First-principles data

reaction AlH(CH$_3$)$_2$I* → AlH(CH$_3$)I* + CH$_3$* on Al/Cu-terminated η2-CuAl(001) (axes b < c < a) by RPBE//rev-vdW-DF2 (remark: this method puts whole depositions too far uphill) => reaction energy (each species adsorbed separately) -0.37 eV
surface reaction SiH$_3$CH$_3$* → SiH$_2$CH$_3$* + H* over CoSi(100) (Co/Si termination) at an iPr-amd coverage of 1.3 per nm², 1.56 nm² cell, iPr-amd: N,N'-diisopropylacetamidinate by rev-vdW-DF2 (remark: not checked against measurements; it may split as it lands) => reaction energy (each species adsorbed separately) -0.45 eV
CH$_3$OH(a) → CH$_3$(a) + OH(a) on Ru(0001) precovered with 9.8 × 10¹⁴ CO/cm², surface cell area 1.02 nm² by r2SCAN+rVV10//rev-vdW-DF2 (remark: not checked against measurements) => reaction energy (each species adsorbed separately) -0.50 eV
fluorinated α-Al2O3(0001), with 10.2 F per nm², ligand transfer F* + Al(CH3)3 → CH3* + AlF(CH3)2, which hands CH3 to a top Al atom (originally bonded to 2 O and 2 F; already with 2 CH3 in place of as many F), 1.37 nm² cell by rev-vdW-DF2//r2SCAN+rVV10 (remark: not checked against measurements; other bonds change too; the product has a lower form; the starting surface has a lower form) => reaction energy (from the separated reactants to the separated products) 3.04 eV, desorption energy of the gaseous product 2.26 eV